Simulation summary

[r2SCAN] O vacancy decorated with 2 F atoms near the amorphous Al2O3/amorphous InGaZn4O7 interface, 1.0 Å into the amorphous InGaZn4O7 from interface 1 (remark: one site in one model; a lower structure may be missing; not checked against measurements): binding energy against dissociation into 2 free F atoms (positive = bound), at E_F = E_V of amorphous InGaZn4O7 = 6.57 eV, E_bind(2 F) referenced to free atoms, positive for binding, at E_F = midgap of a-InGaZn4O7 = 7.89 eV, binding energy of 2 F relative to free atoms (positive = bound), with the Fermi level at the conduction band minimum of amorphous InGaZn4O7 = 9.21 eV
[HISS] an O vacancy with added 2 F near the interface of amorphous SiO2 on amorphous InGaZnO4, 0.3 Å into the amorphous SiO2 from interface 1 (remark: one site in one model; not checked against measurements): binding energy of 2 F relative to free atoms (positive = bound), in charge state +1 before and after = 8.23 eV, binding energy of 2 F relative to free atoms (positive = bound), in charge state 0 before and after = 10.04 eV, binding energy of 2 F relative to free atoms (positive = bound), with the Fermi level at the conduction band minimum of amorphous InGaZnO4 = 10.04 eV